{"compound": "Mn4O10Si", "space_group": "P4_2/m", "method": "r2SCAN+U", "formation energy per atom [eV atom⁻¹]": -2.05}